Simulation summary

We ran rev-vdW-DF2 on r2SCAN+rVV10 geometries on one He atom in amorphous-phase Nb₂O₅ (remark: not checked against measurements; a learned potential made the glass) and found that its median of ETS − E_gas for permeation over 5 cells (TS: highest point of the easiest path through the glass, gas: free-gas reference state) is 0.59 eV and its median percolation barrier for diffusion through 5 glass cells, each measured from its deepest site is 0.61 eV.